amorphous 5:1:3 indium-gallium-zinc oxide, O atom (bonded to 2 In and 2 Zn; 2.98 Å from the defect) at interstitial H (charge -1; as H on metal; nearest metals Zn at 1.7 Å, In at 1.9 Å, Zn at 2.6 Å, In at 3.2 Å and In at 3.3 Å) by LAK on r2SCAN geometries (remark: such values missed their lab check; a learned potential made the glass; usually not the lowest form at this charge; includes a lasting rearrangement of the glass) => quadrupole coupling C_Q of ¹⁷O -2.33 MHz
amorphous 2:3:1 indium-gallium-zinc oxide, O atom (bonded to 2 In and 1 Ga at 1.84 to 2.20 Å), defect-free, melt-quenched sample 5 by r2SCAN with semicore states (remark: such values missed their lab check; a learned potential made the glass) => quadrupole coupling C_Q of ¹⁷O 5.16 MHz
amorphous 3:2:1 indium-gallium-zinc oxide, O atom (bonded to 3 In and 1 Zn; 2.63 Å from the defect) at an O vacancy holding one H (charge -1; as H on metal; the missing O was bonded to 4 In; nearest metals In at 1.9 Å, In at 2.1 Å, In at 2.4 Å, In at 2.9 Å and Ga at 3.5 Å) by r²SCAN (remark: such values missed their lab check; a learned potential made the glass; it may ionize in a larger cell; metals trap two of the electrons, and in HSE06 such forms are almost never as stable as charge +1) => quadrupole coupling C_Q of ¹⁷O 3.78 MHz, field-gradient asymmetry η 0.71
amorphous 1:3:6 indium-gallium-zinc oxide, O atom (bonded to 2 Ga and 1 Zn; 3.27 Å from the defect) at interstitial H (charge +1; as a hydroxyl; nearest metals Zn at 2.4 Å, Zn at 2.4 Å, Zn at 2.6 Å, Ga at 2.8 Å and Zn at 2.8 Å) by HSE06 on r2SCAN geometries (remark: such values missed their lab check; a learned potential made the glass; includes a lasting rearrangement of the glass) => quadrupole coupling C_Q of ¹⁷O 5.03 MHz
amorphous InGaZnO4, O atom (bonded to 3 In and 1 Zn; 3.88 Å from the defect) at an O vacancy holding one H (charge -1; as H on metal; the missing O was bonded to 2 In and 2 Zn; nearest metals Zn at 1.8 Å, Zn at 2.0 Å, In at 2.1 Å, In at 2.6 Å and Zn at 3.8 Å) by r²SCAN (remark: such values missed their lab check; a learned potential made the glass; it may ionize in a larger cell; metals trap two of the electrons, and in HSE06 such forms are almost never as stable as charge +1) => quadrupole coupling C_Q of ¹⁷O -2.21 MHz, field-gradient asymmetry η 0.56
amorphous InZnO_x (In/Zn = 1/3), O atom (bonded to 2 In and 1 Zn; 3.90 Å from the defect) at interstitial H (charge -1; as a hydroxyl; nearest metals Zn at 2.5 Å, In at 2.5 Å, Zn at 2.6 Å, In at 2.7 Å and Zn at 2.7 Å) by HSE06 on r2SCAN geometries (remark: such values missed their lab check; a learned potential made the glass; it may ionize in a larger cell; metals trap two of the electrons, and in HSE06 such forms are almost never as stable as charge +1) => quadrupole coupling C_Q of ¹⁷O -2.93 MHz
amorphous InZnO_x (In/Zn = 1/5), O atom (bonded to 4 Zn at 1.94 to 2.14 Å), defect-free, melt-quenched sample 4 by r2SCAN with semicore states (remark: such values missed their lab check; a learned potential made the glass) => quadrupole coupling C_Q of ¹⁷O 1.30 MHz
amorphous GaZnO_x (Ga/Zn = 5/1), O atom (bonded to 3 Ga; 3.74 Å from the defect) at interstitial H (charge -1; as a hydroxyl; nearest metals Zn at 2.5 Å, Ga at 2.5 Å, Ga at 2.5 Å, Ga at 2.6 Å and Ga at 2.8 Å) by HSE06 on r2SCAN geometries (remark: such values missed their lab check; a learned potential made the glass; metals trap two of the electrons; includes a lasting rearrangement of the glass) => quadrupole coupling C_Q of ¹⁷O 5.73 MHz
amorphous InZnO_x (In/Zn = 2/1), O atom (bonded to 2 In and 1 Zn; 1.79 Å from the defect) at interstitial H (charge -1; as a hydroxyl; nearest metals Zn at 2.1 Å, Zn at 2.4 Å, In at 2.7 Å, In at 2.8 Å and In at 2.9 Å) by LAK on r2SCAN geometries (remark: such values missed their lab check; a learned potential made the glass; it may ionize in a larger cell; metals trap two of the electrons, and in HSE06 such forms are almost never as stable as charge +1) => quadrupole coupling C_Q of ¹⁷O -2.68 MHz
amorphous InZnO_x (In/Zn = 1/1), O atom (bonded to 3 In and 1 Zn; 3.62 Å from the defect) at an O vacancy (charge 0; the missing O was bonded to 1 In and 3 Zn; nearest metals In at 1.9 Å, Zn at 2.0 Å, Zn at 2.3 Å, Zn at 2.4 Å and In at 2.9 Å) by r²SCAN (remark: such values missed their lab check; a learned potential made the glass; it may ionize in a larger cell) => quadrupole coupling C_Q of ¹⁷O 2.63 MHz, field-gradient asymmetry η 0.36
amorphous InGaO_x (In/Ga = 1/2), O atom (bonded to 3 Ga at 1.86 to 2.07 Å), defect-free, melt-quenched sample 4 by LAK on r2SCAN geometries (remark: such values missed their lab check; a learned potential made the glass; the sign means little, as η is near 1) => quadrupole coupling C_Q of ¹⁷O -5.22 MHz
amorphous GaZnO_x (Ga/Zn = 1/2), O atom (bonded to 2 Ga and 1 Zn at 1.84 to 1.91 Å), defect-free, melt-quenched sample 4 by r2SCAN with semicore states (remark: such values missed their lab check; a learned potential made the glass) => quadrupole coupling C_Q of ¹⁷O 3.67 MHz
am-In2O3, O atom (bonded to 4 In; 2.49 Å from the defect) at two interstitial H from a split H2 (charge 0; as one H on metal and a hydroxyl; the metals nearest to either H are In at 1.9 Å, In at 2.1 Å, In at 2.6 Å, In at 2.6 Å and In at 3.1 Å) by HSE06 on r2SCAN geometries (remark: such values missed their lab check; a learned potential made the glass; includes a lasting rearrangement of the glass) => quadrupole coupling C_Q of ¹⁷O -0.88 MHz
amorphous GaZnO_x (Ga/Zn = 2/1), O atom (bonded to 2 Ga and 1 Zn; 3.99 Å from the defect) at interstitial H (charge +1; as a hydroxyl; nearest metals Ga at 2.3 Å, Zn at 2.6 Å, Zn at 2.6 Å, Ga at 3.0 Å and Zn at 3.3 Å) by HSE06 on r2SCAN geometries (remark: such values missed their lab check; a learned potential made the glass) => quadrupole coupling C_Q of ¹⁷O 2.68 MHz
amorphous InGaO_x (In/Ga = 1/5), O atom (bonded to 2 Ga; 2.84 Å from the defect) at an O vacancy holding two H (charge 0; as two H on metals; the missing O was bonded to 1 In and 2 Ga; nearest metals Ga at 1.6 Å, Ga at 2.1 Å, In at 2.4 Å, Ga at 3.2 Å and Ga at 3.6 Å) by HSE06 on r2SCAN geometries (remark: such values missed their lab check; a learned potential made the glass) => quadrupole coupling C_Q of ¹⁷O -5.16 MHz
amorphous InZnO_x (In/Zn = 1/2), O atom (bonded to 2 In and 1 Zn; 3.33 Å from the defect) at interstitial H (charge -1; as a hydroxyl; nearest metals Zn at 2.5 Å, Zn at 2.6 Å, Zn at 2.7 Å, Zn at 2.8 Å and Zn at 2.9 Å) by LAK on r2SCAN geometries (remark: such values missed their lab check; a learned potential made the glass; it may ionize in a larger cell; metals trap two of the electrons, and in HSE06 such forms are almost never as stable as charge +1; includes a lasting rearrangement of the glass) => quadrupole coupling C_Q of ¹⁷O 4.80 MHz
amorphous In-Ga oxide (In:Ga = 2:1), O atom (bonded to 3 In and 1 Ga at 1.97 to 2.23 Å), defect-free, quenched sample 8 by LAK on r2SCAN geometries (remark: such values missed their lab check; a learned potential made the glass) => quadrupole coupling C_Q of ¹⁷O 1.54 MHz
amorphous 2:1:3 indium-gallium-zinc oxide, O atom (bonded to 2 In and 1 Zn at 2.06 to 2.17 Å), defect-free, melt-quenched sample 7 by r2SCAN with semicore states (remark: such values missed their lab check; a learned potential made the glass) => quadrupole coupling C_Q of ¹⁷O -2.15 MHz
amorphous 4:1:1 indium-gallium-zinc oxide, O atom (bonded to 2 In, 1 Ga and 1 Zn; 3.57 Å from the defect) at an O vacancy (charge +2; the missing O was bonded to 2 In, 1 Ga and 1 Zn; nearest metals Zn at 2.2 Å, Ga at 2.3 Å, In at 2.5 Å, In at 2.5 Å and Ga at 3.2 Å) by HSE06 on r2SCAN geometries (remark: such values missed their lab check; a learned potential made the glass; includes a lasting rearrangement of the glass) => quadrupole coupling C_Q of ¹⁷O 3.03 MHz
amorphous Ga2O3, O atom (neighbours Ga at 1.84 Å (which has 4 O), Ga at 1.85 Å (4 O), Ga at 2.11 Å (6 O); 3.77 Å from the defect) at an O vacancy (charge +2; the missing O was bonded to 3 Ga; nearest metals Ga at 1.6 Å, Ga at 2.5 Å, Ga at 2.7 Å, Ga at 3.2 Å and Ga at 3.3 Å) by LAK on r2SCAN geometries (remark: such values missed their lab check; a learned potential made the glass) => quadrupole coupling C_Q of ¹⁷O 5.20 MHz, field-gradient asymmetry η 0.53
amorphous In-Ga oxide (In:Ga = 1:1), O atom (bonded to 1 In and 2 Ga at 1.89 to 2.11 Å), defect-free, quenched sample 8 by LAK on r2SCAN geometries (remark: such values missed their lab check; a learned potential made the glass) => quadrupole coupling C_Q of ¹⁷O -2.63 MHz
amorphous 2:1:2 indium-gallium-zinc oxide, O atom (bonded to 2 In and 2 Zn at 1.96 to 2.15 Å), defect-free, melt-quenched sample 7 by r2SCAN with semicore states (remark: such values missed their lab check; a learned potential made the glass) => quadrupole coupling C_Q of ¹⁷O -1.71 MHz
amorphous In-Ga-Zn oxide (In:Ga:Zn = 4:2:3), O atom (bonded to 2 In and 1 Ga; 3.28 Å from the defect) at an O vacancy with one H 3.5 Å away (charge -1; as H on metal; the missing O was bonded to 3 In and 1 Zn; the metals nearest to the vacant site are In at 1.9 Å, In at 2.2 Å, In at 2.2 Å, In at 2.4 Å and Zn at 2.9 Å) by r²SCAN (remark: such values missed their lab check; a learned potential made the glass; it may ionize in a larger cell; metals trap two of the electrons, and in HSE06 such forms are almost never as stable as charge +1) => quadrupole coupling C_Q of ¹⁷O 5.18 MHz, field-gradient asymmetry η 0.21
amorphous In-Ga-Zn oxide (In:Ga:Zn = 5:1:6), O atom (bonded to 2 In and 1 Ga at 1.82 to 2.16 Å), defect-free, quenched sample 7 by LAK on r2SCAN geometries (remark: such values missed their lab check; a learned potential made the glass) => quadrupole coupling C_Q of ¹⁷O 5.21 MHz
amorphous 1:4:1 indium-gallium-zinc oxide, O atom (neighbours Ga at 1.88 Å (which has 4 O), Ga at 1.96 Å (5 O), Ga at 2.02 Å (5 O); 2.61 Å from the defect) at an O vacancy (charge +2; the missing O was bonded to 1 In and 2 Ga; nearest metals In at 1.8 Å, Ga at 2.2 Å, Ga at 2.5 Å, In at 3.2 Å and Ga at 3.5 Å) by r²SCAN (remark: such values missed their lab check; a learned potential made the glass; includes a lasting rearrangement of the glass) => quadrupole coupling C_Q of ¹⁷O 7.49 MHz, field-gradient asymmetry η 0.31
amorphous In-Ga-Zn oxide (In:Ga:Zn = 1:2:1), O atom (bonded to 1 In, 1 Ga and 2 Zn at 1.88 to 2.32 Å) (the higher in coupling of 2 such), defect-free, quenched sample 5 by LAK on r2SCAN geometries (remark: such values missed their lab check; a learned potential made the glass) => quadrupole coupling C_Q of ¹⁷O -1.89 MHz
amorphous 1:1:4 indium-gallium-zinc oxide, O atom (bonded to 2 Ga and 1 Zn; 3.04 Å from the defect) at an O vacancy with one H 3.4 Å away (charge -1; as H on metal; the missing O was bonded to 1 Ga and 2 Zn; the metals nearest to the vacant site are Zn at 1.6 Å, Zn at 1.7 Å, Zn at 2.1 Å, Zn at 2.2 Å and Zn at 3.3 Å) by LAK on r2SCAN geometries (remark: such values missed their lab check; a learned potential made the glass; it may ionize in a larger cell; metals trap two of the electrons, and in HSE06 such forms are almost never as stable as charge +1; includes a lasting rearrangement of the glass) => quadrupole coupling C_Q of ¹⁷O 4.17 MHz
amorphous In-Ga oxide (In:Ga = 3:1), O atom (bonded to 4 In at 2.07 to 2.25 Å), defect-free, quenched sample 6 by LAK on r2SCAN geometries (remark: such values missed their lab check; a learned potential made the glass) => quadrupole coupling C_Q of ¹⁷O 2.67 MHz
amorphous 1:1:2 indium-gallium-zinc oxide, O atom (bonded to 1 In, 1 Ga and 2 Zn; 2.76 Å from the defect) at two interstitial H from a split H2 (charge 0; as one H on metal and a hydroxyl; the metals nearest to either H are Zn at 1.6 Å, Zn at 2.5 Å, In at 2.6 Å, In at 2.6 Å and In at 2.8 Å) by LAK on r2SCAN geometries (remark: such values missed their lab check; a learned potential made the glass) => quadrupole coupling C_Q of ¹⁷O -2.64 MHz
amorphous GaZnO_x (Ga/Zn = 1/1), O atom (bonded to 1 Ga and 2 Zn; 2.69 Å from the defect) at an O vacancy with one H 4.0 Å away (charge -1; as H on metal; the missing O was bonded to 2 Ga and 2 Zn; the metals nearest to the vacant site are Ga at 1.3 Å, Zn at 1.8 Å, Zn at 2.1 Å, Zn at 3.2 Å and Zn at 3.4 Å) by LAK on r2SCAN geometries (remark: such values missed their lab check; a learned potential made the glass; metals trap two of the electrons) => quadrupole coupling C_Q of ¹⁷O 4.44 MHz